DFT results

We ran DFT-r2SCAN on substitutional rhodium on the hafnium site in HZO (HfZrO4) (No. 4) (ordered alloy) and found that its Bader charge on Rh for defect charge state q = -3 is 0.62 e and its Bader charge on Rh for defect charge state q = -5 is -0.12 e.
When Rh on Zn's site in Zn4SeS3 (P-43m) (an ordered alloy) is calculated with DFT-r2SCAN (remark: this charge state isn't settled), the Bader charge on Rh for defect charge state q = +1 is 0.57 e.
When substitutional rhodium on the zirconium site in PZT 50/50 (Pb2ZrTiO6) (No. 160) is calculated with DFT-r2SCAN (remark: this charge state isn't settled), the Bader charge on Rh for defect charge state q = +5 is 1.91 e.
We ran DFT-r2SCAN on substitutional rhodium on the dysprosium site in dysprosium oxide (Dy2O3) (No. 206) (Wyckoff 8a site, 6-fold coordinated by O, mean neighbour distance 2.28 Å) and found that its Bader charge on Rh for defect charge state q = +3 is 1.95 e, its Bader charge on Rh for defect charge state q = +2 is 1.82 e, its Bader charge on Rh for defect charge state q = +1 is 1.61 e, its Bader charge on Rh for defect charge state q = 0 is 1.32 e, its Bader charge on Rh for defect charge state q = -1 is 0.98 e and its Bader charge on Rh for defect charge state q = -2 is 0.60 e.